Simulation summary

* SiF3–N(CH3)2 + H2O (aqueous Si–N cleavage, SiCN cluster model), 3 further explicit waters, in pure water, an alternative to the lowest path found, associative path: ωB97M-V/SMD//B3LYP-D4 (remark: this method missed its lab check; a structure keeps a stray imaginary mode; ωB97M-V's Si-N barriers are far below those from measured etch rates) Δ‡G at 25 °C (greatest increase from the reactants or any preceding local minimum) 50.2 kJ mol⁻¹
* AlF3/α-AlF3(01-12) with one AlF3 unit added, reaction Al(CH3COO)2* + F* → AlF(CH3COO)2(g) at the added Al atom (originally bonded to 5 F), 1.92 nm² cell: RPBE//r2SCAN+rVV10 (remark: not checked against measurements) desorption energy of the etching product 2.15 eV
* amorphous Ga-Zn oxide (Ga:Zn = 1:5), O atom (bonded to 4 Zn; 2.97 Å from the defect) at an O vacancy holding one H (charge -1; as H on metal; the missing O was bonded to 4 Zn; nearest metals Zn at 1.6 Å, Zn at 1.7 Å, Zn at 1.7 Å, Zn at 2.2 Å and Zn at 3.5 Å): HSE06 on r2SCAN geometries (remark: such values missed their lab check; a learned potential made the glass; metals trap two of the electrons, and in HSE06 such forms are almost never as stable as charge +1) ¹⁷O quadrupolar coupling constant C_Q -1.93 MHz
* non-crystalline In–Ga–Zn oxide with [In]:[Ga]:[Zn] = 2:3:1, In atom (with a share of the trapped electrons; neighbours O at 2.19, 2.19, 2.32 and 2.42 Å; nearest metal Ga at 2.59 Å; 1.88 Å from the defect) at an O vacancy (charge 0; the missing O was bonded to 2 In, 1 Ga and 1 Zn; nearest metals In at 1.9 Å, Ga at 2.2 Å, Zn at 2.4 Å, In at 2.8 Å and Ga at 3.5 Å): DFT-r2SCAN (remark: a learned potential made the glass) increase in s-electron count within the atomic sphere relative to the same atom without the defect 0.16
* amorphous InGaZnO4 with 6.9 OH per nm², band of the Ga-O stretch of O bonded to Ga and Hf (mixed with the Hf-O stretch of O bonded to Ga and Hf; one mode per cell) at the reacting site after the step O-H* + HfCl4 → O-HfCl3* + HCl, 1.2 nm² cell: r2SCAN+rVV10 (remark: not checked against measurements; one small patch, and a learned potential made the glass; the product may have lower forms) I_IR per cell (E ⊥ surface) 0.6 km/mol
* transition state of the gas-phase ligand exchange MoH2Cp2 + TiCl4 → MoHCp2Cl + TiHCl3, singlet path: ωB97X-D3(BJ) imaginary frequency ν‡ (absolute value) 269 cm⁻¹, r(Mo–Ti) for the extra bond linking the two reactants 3.54 Å, Mayer bond index of the additional Mo–Ti bond joining the two reactants 0.21, Hirshfeld fragment charge (first reactant) 0.55 e
* hydroxylated monoclinic ZrO2(-111), with 4.5 bridging OH per nm², O atom (bonded to C and Al, and to Zr of the surface) of intact adsorbed AlMe2(OiPr), coverage 0.75 per nm²: r2SCAN+rVV10 (remark: a bond of the surface opens) d(O–C) 1.45 Å, d(O–Al) 1.83 Å, d(O–Zr_surf) 2.22 Å, height above the topmost non-hydrogen atom of the adsorbate-free surface 0.9 Å
* C-type yttria, Zr incorporated on the Y sublattice (Zr(Y)), on the Y site with 6 O neighbours at a mean 2.28 Å, net spin 0 μB at charge +1 and 1 μB at charge 0, in a metastable form at charge +1: DD-r2SCAN (+1/0) donor level above the valence band 5.79 eV, (+1/0) donor level below the conduction band 1.03 eV
* the reaction SiH4* → SiH3* + H* on Co/Si-terminated CoSi(100) precovered with 3.4 CH2CHCH2 per nm², 1.17 nm² cell: harmonic transition-state theory on r2SCAN+rVV10//rev-vdW-DF2 (remark: the same calculation in rev-vdW-DF2 missed its lab check on clean surfaces' barriers; the layer rearranges into a higher form than its reference, and a lower one may exist; it may split as it lands; the slab's lower magnetic state isn't used) log10 of the forward rate coefficient in s⁻¹ at 200 °C 11.7, log10 of the forward rate coefficient in s⁻¹ at 300 °C 11.9, log10 of the forward rate coefficient in s⁻¹ at 400 °C 12.1
* fluorinated (111) facet of bixbyite In2O3 carrying 3.4 F per square nanometre, top In atom (originally bonded to 3 O and 3 F) carrying 2 dmae (the surface has 2 F fewer; dmae = 2-dimethylaminoethoxide), 1.78 nm² cell: r2SCAN+rVV10 (remark: a state may be metastable; crowded by its periodic images) Bader charge of the In atom 1.99 e, overall QTAIM (Bader) charge of the ligands -1.20 e, displacement of the In atom away from the surface 0.05 Å, smallest bond length linking the indium atom to the surface 2.10 Å, number of surface atoms still bonded to the In atom 4
* (2×1)-reconstructed Ge(100) surface with one SH/H pair on every dimer and all SH on the same side of the row, etch step (*Ge)2(*GeH)Ge(SH) + HCl(g) → (*Ge)2(*GeH)GeCl + H2S(g) (HCl replacing SH), at the Ge that starts bonded to S at 2.27, Ge at 2.45, Ge at 2.46 and Ge at 2.51 Å, whose 2.27 Å bond breaks, 1.28 nm² cell: r2SCAN+rVV10 (remark: this method missed its lab check on barriers) E_a (from the adsorbed state) 0.81 eV, E(TS) − E(separated reactants) 0.42 eV, backward activation energy E_a,b (adsorbed products as reference) 0.81 eV
* TiN/o-HfO2/TiN stack in short circuit ((001)-oriented Pca2_1 film, Ti-terminated (111) electrodes), 8 cation planes thick, rock-salt TiN strained to fit the film, abrupt single-domain model, polarization counted from cubic fluorite, with 1/2 O removed for each outermost cation at its top interface, polarized away from the top interface, at the interface that the polarization points toward: r2SCAN+rVV10 (remark: not checked against measurements) d(outermost film cations–first electrode plane) 2.60 Å, corrugation of the electrode plane nearest the film 0.25 Å, net Bader charge on the half of the electrode adjacent to the interface 4.03 e/nm², average net Bader charge of the outermost O in the film -1.34 e, Δz_max of the film's O beyond its outermost cations 1.39 Å
* fluorine transfer from adsorbed Al(N(CH3)2)F to the Al-terminated NiAl(100) surface leaving adsorbed Al(N(CH3)2): harmonic transition-state theory on RPBE//rev-vdW-DF2 log10 of the forward rate coefficient in s⁻¹ at 200 °C 4.7, log10 of the forward rate coefficient in s⁻¹ at 300 °C 6.0, log10 of the forward rate coefficient in s⁻¹ at 400 °C 6.9, log10 of the site-normalized backward rate constant in s⁻¹ at unit coverages, 300 °C 6.8
* trigonal yttrium oxyfluoride, N incorporated on the O sublattice (N(O)): DD-RSH-CAM (remark: this method missed its lab check on levels) emission FWHM at room temperature for electron capture in charge state 0 0.71 eV
* bare TiN(100), C atom (in C6H14N; bonded to H, N and 2 C; one of 2 alike) of the adsorbed product of the step SiH3* → SiH2* + H* (earlier: SiH3(NiPr2) dissociates at its bond to NiPr2), coverage 0.86 per nm²: r2SCAN ΔSCF on r2SCAN+rVV10 geometries (remark: its lab check passed, but had no case like this; the product may have lower forms; the hole is probably overscreened in this small cell) C 1s BE (vs. E_F, one-point calibration to experiment) 286.29 eV
* dissociation of adsorbed CH3NH2 into adsorbed CH3NH and H on Mo/Si-terminated tetragonal MoSi2(110): rev-vdW-DF2 (remark: not checked against measurements) reaction energy with each species adsorbed separately 0.15 eV
* beta-gallium(III) oxide (C2/m), As incorporated on the Ga sublattice (As(Ga)), octahedral Ga site, neutral: HSE06 (partly with r2SCAN force constants) + T-matrix (remark: not checked against measurements) lowest resonance frequency in phonon scattering from the phase shifts, including broad resonances 6.2 THz
* α-cristobalite SiO2(101) with 4.9 single silanols per nm², O atom (in C6H15O6Si; bonded to H and O; accepting an H bond from O, donating an H bond to O) of the adsorbed product of the step O-Si(OEt)3* + O3 → O-Si(OEt)2(OCHMe-OOOH)* (earlier: Si(OEt)4 binds at O-H and loses OEt as EtOH), coverage 0.61 per nm²: HSE06 ΔSCF on r2SCAN+rVV10 geometries (remark: not checked against measurements; the product may have lower forms; less sure, as electrons probably drifted into a level that the hole pulls down) O 1s binding energy minus that of O bonded to O in gaseous O3 -1.49 eV
* 4H-silicon carbide, complex formed by vanadium incorporated on the Si sublattice and Ga incorporated on the Si sublattice, on the hexagonal site of Si and the quasi-cubic site of Si, net spin 1 μB at charge -1 and 2 μB at charge -2: HISS + one-dimensional multiphonon theory with HSE06 coupling (remark: the pair isn't bound at some charges; such values missed their lab check badly, and real capture can be far faster) electron capture cross section by direct multiphonon emission at room temperature for the defect in charge state -1 2.2e-19 cm²
* H2O2/NH3 oxidation of the Ge-Ge bond in GeH(GeH3)(OH)-GeH3, a cluster model of germanium, in water, 3 further explicit waters, etchant at 1 mol/L, its parts already together, one-step oxidation: ωB97M-V/C-PCM//B3LYP-D4 (remark: this method missed its lab check) G_rel of the reactant complex (RC) at 25 °C, with the infinitely separated reactants set to zero 33.6 kJ mol⁻¹, relative Gibbs energy of the TS referenced to separated reactants (2 Ge-O bonds formed, Ge-Ge bond broken, O-O bond broken, H transferred, 25 °C) 108.5 kJ mol⁻¹, free energy of the product complex with respect to the isolated reactants at 25 °C -337.9 kJ mol⁻¹
* cleavage of the Ga–N bond by HF in water for the GaF2(H2O)-NHGa(OH)2(H2O) cluster model of GaN, 3 further explicit waters, etchant at 1 mol/L, a path on which the metal first binds the new group: r2SCAN-D4/SMD//B3LYP-D4 (remark: this method missed its lab check; includes the metal's uptake of water; the metal may hold too few waters; forms with a further bridge, which can be much lower, were left out) G_rel of the reactant complex (RC) at 25 °C, with the infinitely separated reactants set to zero -27.1 kJ mol⁻¹, first transition-state free energy with respect to infinitely separated reactants (gallium–fluorine bond formation and hydrogen transfer, 25 °C) -8.0 kJ mol⁻¹, free energy at 25 °C of the intermediate with the bond unbroken and a new non-aqua ligand on the metal centre, relative to the isolated reactants -35.7 kJ mol⁻¹, ΔG‡ of the second TS (Ga–N scission with H transfer, 25 °C) measured from the separated reactants 20.7 kJ mol⁻¹, free energy of the product complex with respect to the isolated reactants at 25 °C -63.2 kJ mol⁻¹
* an O vacancy with added Cl near the interface of Si4O5N2 on Si(001), 0.3 Å into the amorphous Si4O5N2 from interface 1: TASK (remark: one site in one model; its depth differs with its charge; the same calculation in HSE06 missed its lab check) (+1/0) charge transition level above the Si VBM 0.01 eV
* ZnSe (zinc selenide), zinc–selenium divacancy (V(Zn)–V(Se)), charge -2, atom: Se with 3 Zn at 2.38 to 2.39 Å, 2.3 Å from the defect: PBEsol ΔSCF on r2SCAN geometries (remark: such values missed their lab check, which had only other elements) ΔBE(Se 3d) vs. defect-free bulk -1.25 eV
* the reaction Si3H8* + Cl* → SiH3SiH2SiH2* + HCl* on Ni/Si-terminated NiSi(111) precovered with 6.9 Cl per nm², 1.16 nm² cell: harmonic transition-state theory on optB88-vdW//rev-vdW-DF2 (remark: the same calculation in rev-vdW-DF2 missed its lab check on clean surfaces' barriers; the surface itself rearranges) log10 of the site-normalized backward rate constant in s⁻¹ at unit coverages, 300 °C 2.1
* alpha-As2Te3 (C2/m), interstitial Pt: DD-RSH-CAM (remark: a lower state may be missing; a further charge may be stable; this method missed its lab check) lowest charge state that is stable 0.00 e
* CH3O adsorbed on Ir(211) precovered with 1.6 (MeCp) per nm², 1.82 nm² cell: optB88-vdW//rev-vdW-DF2 (remark: the same calculation in rev-vdW-DF2 missed its lab check on clean surfaces) formation energy referenced to gas-phase CH4, H2O and H2 0.30 eV
* an interstitial O2 molecule in amorphous In-Ga-Zn oxide (In:Ga:Zn = 1:3:2), mean over sites beside voids: DFT-r2SCAN (remark: a learned potential made the glass; not checked against measurements, and a related check on crystals missed) defect correlation energy U_eff 0.04 eV
* non-crystalline In–Ga–Zn oxide with [In]:[Ga]:[Zn] = 1:1:4, 48 Zn atoms, defect-free, quenched sample 6: DFT-r2SCAN (remark: such values missed their lab check; a learned potential made the glass) all-site mean magnitude of C_Q (eQV_zz/h) for ⁶⁷Zn 19.1 MHz, average magnitude of C_Q(⁶⁷Zn) for the 43 Zn atoms bonded to 4 O 19.2 MHz, average magnitude of C_Q(⁶⁷Zn) for the 5 Zn atoms bonded to 5 O 17.9 MHz
* gaseous CrO2, name: chromium dioxide: binary-encounter-Bethe (BEB) theory on G0W0 levels//ωB97X-D3(BJ) (remark: not checked against measurements) peak electron-impact total ionization cross section (TICS) 7.15 Å², peak position of the electron-impact ionization cross section 96 eV
* gaseous PO2Cl, name: chlorodioxophosphorus: G0W0@ωB97X-D3(BJ)//ωB97X-D3(BJ) binding energy of occupied level 7, counted from the highest, with levels of like energy grouped 16.0 eV, binding energy of occupied level 8, counted from the highest, with levels of like energy grouped 16.6 eV, binding energy of occupied level 9, counted from the highest, with levels of like energy grouped 19.3 eV
* V_O near the interfaces of an Al2O3/SiO2 bilayer on Si(001), 2.6 Å into the amorphous SiO2 from interface 4, the lower (001) face of Si against SiO2, at a site bonded to 2 Si: DFT-HSE06 (remark: one site in one model; one charge is only metastable; the defect moves or rebonds away from this site; this method missed its lab check) (+1/0) charge transition level above the Si VBM -0.57 eV, E_C − E_t (+1/0, Si) 1.70 eV, thermodynamic charge-state transition energy (+1/0) measured from the valence band top of amorphous Al2O3 2.60 eV, E_C − E_t (+1/0, a-Al2O3) 2.84 eV, thermodynamic charge-state transition energy (+1/0) measured from the valence band top of amorphous SiO2 3.08 eV, E_C − E_t (+1/0, a-SiO2) 4.39 eV
* hydrogen interstitial near the heterointerface of an amorphous Al2O3 film on amorphous SiO2, 0.7 Å into the amorphous SiO2 from interface 1, bonded to 1 O at charge +1, bonded to 2 Al at charge -1, Fermi level at the VBM of amorphous Al2O3, against H2 molecules: HISS (remark: one site in one model; not checked against measurements) ΔE_f, charge state +1 -3.68 eV, ΔE_f, charge state 0 2.32 eV